Relaxed structures from a DFT study of Rh on Ag's site at the 1/2⟨110⟩ edge dislocation in Ag (Fm-3m)

They can include metastable forms and reference structures, such as a clean host or a free molecule. Learned potentials proposed many of the starting structures, and made any amorphous part.

The defect in the dipole's cell (Ag743Rh), relaxed in PBEsol with the first 496 atoms held:
744
Lattice="44.7243 0 0 0.0742 28.0606 2.4825 0 0 9.93" pbc="T T T"
Ag 2.851 1.278 0.74
Ag 17.828 1.309 0.727
Ag 5.831 1.37 0.713
Ag 8.823 1.406 0.7
Ag 11.834 1.407 0.698
Ag 14.84 1.382 0.706
Ag 26.768 0.944 0.816
Ag 29.738 0.881 0.825
Ag 32.713 0.858 0.827
Ag 35.686 0.871 0.828
Ag 38.652 0.923 0.821
Ag 41.619 1.02 0.801
Ag 23.794 1.052 0.793
Ag 44.594 1.149 0.772
Ag 20.813 1.187 0.76
Ag 2.205 8.219 0.763
Ag 18.615 8.267 0.823
Ag 4.942 8.344 0.886
Ag 15.89 8.344 0.969
Ag 7.666 8.354 1.034
Ag 10.408 8.318 1.119
Ag 13.159 8.323 1.093
Ag 7.291 3.689 1.427
Ag 10.323 3.689 1.405
Ag 13.361 3.683 1.412
Ag 16.388 3.652 1.448
Ag 22.384 3.413 1.539
Ag 1.283 3.509 1.516
Ag 19.396 3.549 1.497
Ag 4.277 3.631 1.471
Ag 28.304 3.215 1.581
Ag 31.247 3.175 1.585
Ag 34.188 3.17 1.587
Ag 37.128 3.201 1.586
Ag 25.353 3.294 1.567
Ag 40.073 3.27 1.574
Ag 43.03 3.377 1.551
Ag 42.62 10.367 1.566
Ag 0.684 10.513 1.605
Ag 3.462 10.659 1.667
Ag 6.243 10.733 1.748
Ag 17.342 10.686 1.708
Ag 42.49 17.479 1.653
Ag 0.55 17.631 1.697
Ag 3.353 17.748 1.724
Ag 6.171 17.817 1.743
Ag 14.646 17.824 1.748
Ag 17.464 17.769 1.726
Ag 9.02 10.729 1.817
Ag 11.79 10.718 1.832
Ag 14.562 10.723 1.789
Ag 8.997 17.844 1.758
Ag 11.822 17.844 1.761
Ag 8.808 5.973 2.09
Ag 11.844 5.965 2.076
Ag 14.892 5.957 2.115
Ag 17.975 5.896 2.209
Ag 5.738 5.956 2.161
Ag 41.464 5.625 2.344
Ag 44.409 5.737 2.311
Ag 21.005 5.773 2.288
Ag 2.676 5.865 2.253
Ag 38.542 5.545 2.361
Ag 43.964 12.809 2.443
Ag 7.437 27.154 2.445
Ag 10.408 27.176 2.444
Ag 13.383 27.163 2.445
Ag 2.026 12.96 2.481
Ag 4.818 13.067 2.527
Ag 40.976 19.775 2.482
Ag 40.269 26.726 2.541
Ag 25.29 26.754 2.535
Ag 43.249 26.849 2.509
Ag 22.306 26.885 2.501
Ag 1.503 26.981 2.479
Ag 19.326 27.015 2.471
Ag 4.472 27.089 2.455
Ag 16.354 27.112 2.452
Ag 7.614 13.105 2.576
Ag 10.404 13.104 2.605
Ag 13.193 13.098 2.594
Ag 15.985 13.076 2.55
Ag 43.745 19.926 2.555
Ag 1.839 20.052 2.575
Ag 4.688 20.14 2.578
Ag 18.983 20.08 2.573
Ag 7.549 20.188 2.581
Ag 10.413 20.203 2.584
Ag 13.275 20.193 2.583
Ag 16.134 20.155 2.579
Ag 31.277 26.631 2.572
Ag 34.289 26.625 2.573
Ag 37.287 26.649 2.564
Ag 28.276 26.666 2.561
Ag 1.36 1.215 3.238
Ag 4.34 1.331 3.207
Ag 19.32 1.252 3.226
Ag 7.325 1.394 3.187
Ag 10.328 1.41 3.181
Ag 13.339 1.399 3.183
Ag 16.335 1.353 3.197
Ag 39.893 7.911 3.177
Ag 42.737 8.008 3.181
Ag 0.821 8.142 3.21
Ag 28.253 0.907 3.305
Ag 31.225 0.865 3.309
Ag 34.2 0.86 3.31
Ag 37.169 0.891 3.308
Ag 25.282 0.993 3.289
Ag 40.134 0.966 3.295
Ag 22.304 1.118 3.26
Ag 43.105 1.082 3.269
Ag 19.987 8.192 3.252
Ag 3.578 8.291 3.299
Ag 42.539 15.107 3.282
Ag 0.601 15.26 3.319
Ag 17.251 8.322 3.375
Ag 6.304 8.363 3.445
Ag 3.395 15.386 3.351
Ag 17.415 15.407 3.36
Ag 6.198 15.457 3.383
Ag 9.004 15.478 3.409
Ag 11.808 15.476 3.415
Ag 14.612 15.46 3.395
Ag 0.195 22.325 3.434
Ag 3.134 22.431 3.405
Ag 20.63 22.358 3.43
Ag 6.052 22.502 3.391
Ag 8.961 22.537 3.387
Ag 11.866 22.54 3.388
Ag 14.774 22.515 3.392
Ag 17.692 22.455 3.404
Ag 14.527 8.338 3.522
Ag 41.941 22.197 3.485
Ag 9.034 8.334 3.572
Ag 11.785 8.315 3.603
Ag 5.781 3.67 3.93
Ag 8.806 3.692 3.894
Ag 11.843 3.686 3.887
Ag 14.876 3.675 3.91
Ag 23.871 3.349 4.037
Ag 41.549 3.32 4.047
Ag 44.516 3.442 4.017
Ag 20.892 3.481 4.002
Ag 2.778 3.575 3.977
Ag 17.894 3.609 3.955
Ag 41.218 10.309 4.035
Ag 26.83 3.249 4.058
Ag 29.776 3.19 4.066
Ag 32.718 3.168 4.068
Ag 35.658 3.181 4.069
Ag 38.599 3.23 4.064
Ag 44.016 10.436 4.065
Ag 2.073 10.59 4.115
Ag 18.733 10.634 4.151
Ag 4.852 10.708 4.189
Ag 15.952 10.715 4.233
Ag 43.88 17.557 4.16
Ag 1.949 17.695 4.195
Ag 4.76 17.789 4.216
Ag 7.584 17.835 4.234
Ag 10.41 17.846 4.244
Ag 13.234 17.837 4.239
Ag 16.056 17.802 4.22
Ag 22.225 24.591 4.223
Ag 43.327 24.556 4.23
Ag 1.575 24.684 4.197
Ag 19.252 24.716 4.192
Ag 4.529 24.784 4.176
Ag 7.472 24.844 4.168
Ag 16.298 24.805 4.175
Ag 10.412 24.866 4.168
Ag 13.353 24.854 4.169
Ag 7.633 10.738 4.27
Ag 10.406 10.721 4.314
Ag 13.175 10.72 4.3
Ag 37.328 24.352 4.319
Ag 40.337 24.427 4.273
Ag 16.433 5.937 4.64
Ag 7.278 5.972 4.6
Ag 10.327 5.968 4.559
Ag 13.363 5.963 4.571
Ag 19.499 5.839 4.736
Ag 4.199 5.92 4.693
Ag 37.086 5.52 4.848
Ag 40.001 5.581 4.837
Ag 22.495 5.708 4.795
Ag 42.932 5.678 4.812
Ag 1.173 5.801 4.769
Ag 42.57 12.736 4.909
Ag 0.633 12.886 4.944
Ag 2.988 27.04 4.948
Ag 5.954 27.127 4.931
Ag 14.869 27.143 4.93
Ag 17.839 27.069 4.942
Ag 8.922 27.17 4.926
Ag 11.896 27.174 4.927
Ag 3.421 13.022 4.986
Ag 17.383 13.045 5.007
Ag 6.216 13.094 5.035
Ag 42.354 19.851 5.01
Ag 26.782 26.703 5.033
Ag 38.779 26.68 5.037
Ag 23.798 26.817 5.001
Ag 41.759 26.784 5.008
Ag 44.739 26.916 4.976
Ag 20.815 26.952 4.968
Ag 9.01 13.107 5.078
Ag 11.798 13.101 5.087
Ag 14.588 13.092 5.058
Ag 0.425 19.994 5.052
Ag 3.261 20.101 5.06
Ag 17.561 20.123 5.059
Ag 6.118 20.168 5.062
Ag 8.981 20.199 5.065
Ag 11.844 20.201 5.067
Ag 14.705 20.178 5.064
Ag 29.774 26.643 5.051
Ag 32.783 26.625 5.056
Ag 35.791 26.632 5.053
Ag 44.594 1.149 5.736
Ag 20.813 1.187 5.725
Ag 2.851 1.278 5.705
Ag 17.828 1.309 5.692
Ag 5.831 1.37 5.678
Ag 8.823 1.406 5.665
Ag 11.834 1.407 5.663
Ag 14.84 1.382 5.671
Ag 41.318 7.954 5.66
Ag 44.147 8.07 5.673
Ag 2.206 8.219 5.728
Ag 26.768 0.944 5.781
Ag 29.738 0.881 5.79
Ag 32.713 0.858 5.792
Ag 35.686 0.87 5.793
Ag 38.651 0.923 5.786
Ag 41.619 1.02 5.766
Ag 23.794 1.052 5.758
Ag 18.615 8.267 5.788
Ag 43.932 15.184 5.784
Ag 1.997 15.329 5.818
Ag 4.796 15.429 5.849
Ag 4.942 8.344 5.851
Ag 15.89 8.344 5.934
Ag 16.013 15.44 5.86
Ag 7.601 15.472 5.88
Ag 10.407 15.479 5.898
Ag 13.21 15.471 5.89
Ag 43.437 22.262 5.939
Ag 1.668 22.382 5.9
Ag 19.157 22.411 5.897
Ag 4.594 22.471 5.879
Ag 7.507 22.523 5.871
Ag 10.414 22.542 5.87
Ag 13.32 22.531 5.872
Ag 16.231 22.489 5.879
Ag 7.666 8.354 5.999
Ag 40.428 22.137 6.005
Ag 10.408 8.318 6.084
Ag 13.159 8.323 6.058
Ag 4.277 3.631 6.436
Ag 7.291 3.689 6.392
Ag 10.324 3.689 6.37
Ag 13.361 3.683 6.378
Ag 16.388 3.652 6.413
Ag 28.304 3.215 6.546
Ag 25.353 3.294 6.532
Ag 40.073 3.27 6.54
Ag 22.384 3.413 6.504
Ag 43.03 3.377 6.516
Ag 1.283 3.509 6.481
Ag 19.396 3.549 6.462
Ag 42.62 10.367 6.531
Ag 31.247 3.175 6.55
Ag 34.188 3.17 6.552
Ag 37.128 3.201 6.55
Ag 0.684 10.512 6.57
Ag 3.462 10.659 6.632
Ag 42.49 17.479 6.618
Ag 8.942 24.859 6.65
Ag 6.243 10.733 6.713
Ag 17.343 10.687 6.673
Ag 0.55 17.631 6.662
Ag 3.353 17.748 6.689
Ag 6.171 17.817 6.708
Ag 8.997 17.844 6.723
Ag 11.822 17.844 6.725
Ag 14.646 17.824 6.713
Ag 17.464 17.769 6.691
Ag 41.834 24.489 6.733
Ag 0.092 24.622 6.695
Ag 3.054 24.738 6.667
Ag 20.736 24.657 6.689
Ag 6.001 24.819 6.653
Ag 14.825 24.834 6.654
Ag 17.773 24.765 6.664
Ag 11.883 24.864 6.651
Ag 9.02 10.73 6.781
Ag 11.79 10.718 6.797
Ag 14.563 10.723 6.754
Ag 38.835 24.379 6.779
Ag 11.843 5.965 7.041
Ag 5.738 5.956 7.126
Ag 8.807 5.973 7.055
Ag 14.893 5.957 7.08
Ag 2.676 5.865 7.218
Ag 17.974 5.896 7.174
Ag 38.542 5.546 7.326
Ag 41.464 5.625 7.309
Ag 44.409 5.737 7.276
Ag 21.005 5.773 7.252
Ag 43.964 12.809 7.408
Ag 2.026 12.96 7.446
Ag 40.976 19.775 7.447
Ag 1.503 26.981 7.444
Ag 19.326 27.015 7.436
Ag 4.472 27.089 7.42
Ag 16.354 27.112 7.416
Ag 7.437 27.154 7.41
Ag 10.408 27.176 7.409
Ag 13.383 27.163 7.411
Ag 4.818 13.067 7.492
Ag 7.614 13.105 7.541
Ag 15.985 13.076 7.515
Ag 43.745 19.926 7.52
Ag 1.839 20.052 7.54
Ag 4.688 20.14 7.543
Ag 18.983 20.08 7.538
Ag 7.549 20.188 7.546
Ag 10.413 20.203 7.549
Ag 13.275 20.193 7.548
Ag 16.134 20.155 7.544
Ag 31.277 26.631 7.537
Ag 34.289 26.625 7.538
Ag 37.287 26.649 7.529
Ag 28.276 26.666 7.526
Ag 40.269 26.726 7.506
Ag 25.29 26.754 7.5
Ag 43.249 26.849 7.474
Ag 22.306 26.885 7.466
Ag 10.404 13.104 7.57
Ag 13.192 13.098 7.559
Ag 10.327 1.41 8.146
Ag 13.339 1.398 8.148
Ag 39.893 7.911 8.141
Ag 42.737 8.008 8.146
Ag 22.304 1.118 8.225
Ag 43.105 1.082 8.234
Ag 1.36 1.215 8.203
Ag 4.34 1.331 8.172
Ag 19.32 1.252 8.191
Ag 7.325 1.394 8.152
Ag 16.335 1.353 8.162
Ag 0.821 8.142 8.175
Ag 19.987 8.192 8.217
Ag 42.539 15.107 8.247
Ag 28.253 0.907 8.27
Ag 31.225 0.865 8.274
Ag 34.2 0.86 8.275
Ag 37.169 0.891 8.273
Ag 25.282 0.993 8.254
Ag 40.134 0.966 8.26
Ag 3.578 8.291 8.264
Ag 17.251 8.322 8.34
Ag 0.601 15.26 8.284
Ag 3.395 15.386 8.316
Ag 17.414 15.407 8.325
Ag 6.198 15.457 8.348
Ag 6.304 8.363 8.41
Ag 9.004 15.478 8.374
Ag 11.808 15.476 8.38
Ag 14.612 15.46 8.36
Ag 41.941 22.198 8.45
Ag 0.196 22.325 8.399
Ag 3.134 22.43 8.37
Ag 20.63 22.358 8.395
Ag 6.052 22.502 8.356
Ag 8.961 22.537 8.352
Ag 11.866 22.54 8.353
Ag 14.774 22.515 8.357
Ag 17.692 22.455 8.369
Ag 9.034 8.333 8.537
Ag 14.527 8.338 8.487
Ag 11.785 8.315 8.568
Ag 2.778 3.575 8.942
Ag 17.894 3.609 8.92
Ag 5.782 3.67 8.895
Ag 8.805 3.692 8.86
Ag 11.843 3.686 8.852
Ag 14.877 3.675 8.874
Ag 26.83 3.249 9.023
Ag 29.776 3.19 9.031
Ag 32.718 3.168 9.033
Ag 35.658 3.181 9.034
Ag 38.599 3.23 9.029
Ag 23.871 3.349 9.002
Ag 41.55 3.319 9.012
Ag 44.516 3.442 8.982
Ag 20.893 3.481 8.967
Ag 41.218 10.309 9
Ag 44.016 10.436 9.03
Ag 2.073 10.59 9.08
Ag 18.732 10.634 9.116
Ag 43.88 17.557 9.124
Ag 4.529 24.783 9.141
Ag 7.472 24.844 9.133
Ag 16.298 24.805 9.14
Ag 10.413 24.866 9.133
Ag 13.353 24.854 9.134
Ag 4.852 10.708 9.154
Ag 7.633 10.737 9.235
Ag 15.952 10.715 9.198
Ag 1.949 17.695 9.159
Ag 4.761 17.789 9.18
Ag 7.584 17.835 9.198
Ag 10.41 17.847 9.208
Ag 13.234 17.837 9.203
Ag 16.056 17.802 9.184
Ag 40.337 24.427 9.238
Ag 22.225 24.591 9.188
Ag 43.327 24.556 9.195
Ag 1.575 24.684 9.162
Ag 19.252 24.716 9.157
Ag 10.405 10.721 9.279
Ag 13.175 10.721 9.265
Ag 37.328 24.352 9.284
Ag 10.328 5.968 9.524
Ag 13.363 5.963 9.535
Ag 16.434 5.937 9.606
Ag 7.278 5.973 9.566
Ag 1.173 5.801 9.734
Ag 19.5 5.839 9.701
Ag 4.199 5.92 9.658
Ag 37.086 5.52 9.813
Ag 40.001 5.581 9.802
Ag 22.495 5.708 9.76
Ag 42.932 5.678 9.777
Ag 42.57 12.736 9.874
Ag 0.633 12.886 9.909
Ag 44.739 26.916 9.94
Ag 2.988 27.04 9.912
Ag 20.815 26.952 9.932
Ag 5.954 27.127 9.895
Ag 14.869 27.143 9.894
Ag 17.839 27.069 9.906
Ag 8.921 27.17 9.89
Ag 11.896 27.174 9.892
Ag 3.421 13.022 9.951
Ag 17.383 13.045 9.972
Ag 6.216 13.094 10
Ag 9.01 13.106 10.043
Ag 14.588 13.092 10.023
Ag 42.354 19.851 9.974
Ag 0.425 19.994 10.016
Ag 3.261 20.101 10.024
Ag 17.561 20.123 10.023
Ag 6.118 20.168 10.026
Ag 8.981 20.199 10.029
Ag 11.844 20.201 10.031
Ag 14.705 20.178 10.028
Ag 29.774 26.643 10.015
Ag 32.783 26.625 10.02
Ag 35.791 26.632 10.017
Ag 26.782 26.703 9.997
Ag 38.779 26.68 10.001
Ag 23.798 26.817 9.965
Ag 41.759 26.784 9.972
Ag 11.798 13.101 10.052
Ag 41.318 7.954 10.625
Ag 44.147 8.07 10.638
Ag 43.932 15.184 10.748
Ag 1.997 15.329 10.782
Ag 4.796 15.429 10.813
Ag 16.014 15.439 10.824
Ag 7.601 15.472 10.844
Ag 4.595 22.471 10.843
Ag 7.507 22.523 10.835
Ag 10.414 22.542 10.834
Ag 13.32 22.531 10.836
Ag 16.231 22.489 10.843
Ag 10.406 15.479 10.862
Ag 13.21 15.471 10.854
Ag 43.437 22.262 10.903
Ag 1.668 22.382 10.864
Ag 19.158 22.411 10.861
Ag 40.428 22.137 10.969
Ag 3.054 24.739 11.631
Ag 6.002 24.819 11.617
Ag 14.825 24.834 11.618
Ag 17.773 24.765 11.628
Ag 8.943 24.859 11.614
Ag 11.883 24.864 11.615
Ag 38.835 24.379 11.743
Ag 41.834 24.489 11.697
Ag 0.092 24.622 11.659
Ag 20.736 24.657 11.653
Ag 21.371 8.113 0.733
Ag 28.518 10.234 1.524
Ag 31.339 10.205 1.509
Ag 34.165 10.189 1.51
Ag 36.991 10.206 1.524
Ag 39.812 10.262 1.542
Ag 25.702 10.29 1.552
Ag 22.903 10.407 1.586
Ag 20.121 10.562 1.635
Ag 39.71 17.344 1.583
Ag 25.841 17.369 1.587
Ag 23.06 17.515 1.654
Ag 20.271 17.664 1.696
Ag 30.031 19.684 2.215
Ag 32.771 19.704 2.153
Ag 35.519 19.69 2.206
Ag 23.972 5.65 2.331
Ag 29.96 12.6 2.332
Ag 32.763 12.555 2.338
Ag 35.565 12.558 2.349
Ag 38.246 19.674 2.344
Ag 29.819 5.515 2.361
Ag 32.726 5.494 2.364
Ag 35.632 5.502 2.367
Ag 26.905 5.564 2.352
Ag 27.154 12.61 2.386
Ag 38.37 12.589 2.379
Ag 24.358 12.707 2.422
Ag 41.173 12.673 2.411
Ag 27.31 19.681 2.352
Ag 21.57 12.854 2.458
Ag 18.78 12.996 2.5
Ag 24.577 19.807 2.483
Ag 21.805 19.96 2.552
Ag 31.364 14.938 3.131
Ag 31.307 7.842 3.167
Ag 34.171 7.832 3.169
Ag 25.595 7.933 3.178
Ag 28.448 7.872 3.17
Ag 37.034 7.854 3.174
Ag 22.768 8.043 3.196
Ag 34.154 14.927 3.152
Ag 36.948 14.932 3.188
Ag 25.798 15.01 3.242
Ag 28.597 14.95 3.168
Ag 39.747 14.985 3.238
Ag 23.005 15.145 3.287
Ag 20.214 15.297 3.324
Ag 23.608 22.23 3.48
Ag 26.653 22.111 3.562
Ag 38.895 22.091 3.57
Ag 29.734 22.066 3.653
Ag 32.777 22.064 3.678
Ag 35.818 22.059 3.655
Ag 32.769 17.312 3.925
Ag 35.539 17.298 3.95
Ag 29.928 10.217 3.99
Ag 32.752 10.19 3.989
Ag 35.578 10.194 3.999
Ag 38.403 10.229 4.015
Ag 27.108 10.251 4.019
Ag 27.229 17.326 4.034
Ag 30.002 17.31 3.965
Ag 38.32 17.308 4.024
Ag 24.301 10.342 4.051
Ag 21.511 10.483 4.09
Ag 24.449 17.436 4.105
Ag 41.101 17.404 4.103
Ag 21.666 17.593 4.159
Ag 18.87 17.722 4.194
Ag 31.259 24.346 4.346
Ag 34.298 24.342 4.347
Ag 28.23 24.366 4.315
Ag 25.219 24.455 4.267
Ag 34.15 19.709 4.647
Ag 31.4 19.712 4.654
Ag 28.364 5.533 4.84
Ag 31.273 5.499 4.846
Ag 34.178 5.494 4.849
Ag 25.442 5.602 4.827
Ag 28.557 12.589 4.842
Ag 31.359 12.565 4.815
Ag 34.162 12.555 4.823
Ag 36.967 12.568 4.847
Ag 28.666 19.685 4.764
Ag 36.886 19.672 4.752
Ag 39.773 12.623 4.877
Ag 25.757 12.651 4.887
Ag 22.962 12.776 4.924
Ag 25.943 19.737 4.906
Ag 39.609 19.71 4.901
Ag 20.175 12.93 4.961
Ag 23.196 19.884 5.008
Ag 20.399 20.025 5.048
Ag 32.738 7.835 5.65
Ag 29.877 7.853 5.649
Ag 32.758 14.931 5.631
Ag 35.551 14.927 5.649
Ag 35.601 7.841 5.655
Ag 27.02 7.898 5.656
Ag 38.464 7.878 5.658
Ag 24.178 7.983 5.667
Ag 21.371 8.114 5.699
Ag 29.979 14.938 5.651
Ag 27.196 14.971 5.701
Ag 38.349 14.95 5.695
Ag 41.144 15.039 5.743
Ag 24.399 15.072 5.749
Ag 21.609 15.223 5.789
Ag 18.816 15.359 5.825
Ag 22.112 22.296 5.933
Ag 25.122 22.166 6
Ag 28.196 22.084 6.097
Ag 37.353 22.067 6.101
Ag 31.255 22.065 6.157
Ag 34.29 22.062 6.157
Ag 31.387 17.308 6.424
Ag 34.155 17.308 6.412
Ag 28.518 10.225 6.488
Ag 31.339 10.196 6.472
Ag 34.164 10.19 6.477
Ag 36.989 10.207 6.489
Ag 25.704 10.29 6.519
Ag 39.812 10.263 6.508
Ag 28.615 17.307 6.483
Ag 36.93 17.296 6.465
Ag 39.712 17.345 6.549
Ag 22.904 10.408 6.551
Ag 20.122 10.562 6.601
Ag 25.835 17.373 6.554
Ag 23.057 17.515 6.617
Ag 20.27 17.664 6.662
Ag 23.719 24.521 6.726
Ag 32.778 24.345 6.833
Ag 35.815 24.341 6.819
Ag 26.722 24.403 6.774
Ag 29.743 24.352 6.818
Ag 32.775 19.716 7.12
Ag 30.03 19.686 7.186
Ag 35.522 19.691 7.171
Ag 29.819 5.514 7.326
Ag 32.725 5.495 7.33
Ag 35.631 5.504 7.332
Ag 26.905 5.565 7.317
Ag 23.973 5.652 7.297
Ag 29.958 12.569 7.308
Ag 32.756 12.56 7.301
Ag 35.561 12.56 7.315
Ag 38.37 12.589 7.345
Ag 27.304 19.697 7.319
Ag 38.248 19.675 7.309
Ag 27.16 12.614 7.35
Ag 24.361 12.708 7.388
Ag 41.172 12.673 7.376
Ag 21.569 12.854 7.425
Ag 24.574 19.807 7.449
Ag 18.78 12.996 7.465
Ag 21.803 19.96 7.517
Ag 31.307 7.842 8.133
Ag 34.168 7.836 8.136
Ag 25.597 7.936 8.145
Ag 28.448 7.872 8.136
Ag 37.033 7.855 8.139
Ag 31.361 14.93 8.142
Ag 34.153 14.93 8.119
Ag 22.769 8.043 8.161
Ag 28.593 14.945 8.18
Ag 36.948 14.933 8.153
Ag 25.796 15.014 8.209
Ag 39.747 14.985 8.203
Ag 23.004 15.146 8.253
Ag 20.214 15.297 8.289
Ag 23.608 22.231 8.444
Ag 26.651 22.118 8.531
Ag 38.895 22.092 8.535
Ag 29.731 22.064 8.619
Ag 32.775 22.066 8.646
Ag 35.816 22.059 8.62
Ag 30.001 17.279 8.944
Ag 32.773 17.315 8.888
Ag 35.541 17.299 8.915
Ag 29.928 10.216 8.963
Ag 32.747 10.2 8.957
Ag 35.576 10.195 8.964
Ag 38.401 10.23 8.981
Ag 24.303 10.343 9.016
Ag 27.114 10.261 8.988
Ag 27.221 17.332 8.995
Ag 38.32 17.308 8.989
Ag 21.512 10.484 9.056
Ag 24.445 17.438 9.073
Ag 41.101 17.404 9.068
Ag 21.666 17.594 9.125
Ag 18.869 17.723 9.16
Ag 25.217 24.457 9.233
Ag 31.258 24.345 9.312
Ag 34.298 24.342 9.313
Ag 28.231 24.366 9.282
Ag 31.4 19.703 9.618
Ag 34.151 19.709 9.614
Ag 28.667 19.674 9.726
Ag 36.887 19.673 9.716
Ag 28.364 5.535 9.806
Ag 31.272 5.501 9.811
Ag 34.178 5.495 9.814
Ag 25.442 5.602 9.792
Ag 28.569 12.612 9.818
Ag 31.348 12.589 9.793
Ag 34.156 12.558 9.789
Ag 36.964 12.569 9.81
Ag 39.772 12.624 9.843
Ag 25.761 12.654 9.853
Ag 22.965 12.777 9.887
Ag 20.176 12.93 9.927
Ag 25.943 19.739 9.873
Ag 39.61 19.71 9.867
Ag 23.195 19.887 9.973
Ag 20.398 20.025 10.013
Ag 32.738 7.837 10.615
Ag 35.602 7.84 10.619
Ag 27.021 7.9 10.621
Ag 29.877 7.857 10.616
Ag 38.465 7.878 10.623
Ag 24.178 7.983 10.632
Rh 29.979 14.938 10.617
Ag 32.745 14.93 10.596
Ag 35.546 14.927 10.614
Ag 38.348 14.95 10.66
Ag 27.21 14.97 10.663
Ag 41.145 15.039 10.708
Ag 24.405 15.071 10.713
Ag 21.611 15.224 10.754
Ag 18.816 15.359 10.789
Ag 22.111 22.297 10.898
Ag 25.119 22.168 10.965
Ag 28.197 22.075 11.063
Ag 31.255 22.06 11.121
Ag 34.292 22.062 11.123
Ag 37.353 22.066 11.065
Ag 28.625 17.283 11.434
Ag 31.377 17.283 11.379
Ag 34.151 17.305 11.375
Ag 36.927 17.295 11.431
Ag 26.723 24.4 11.738
Ag 23.719 24.521 11.692
Ag 29.743 24.349 11.782
Ag 32.776 24.343 11.797
Ag 35.816 24.342 11.784
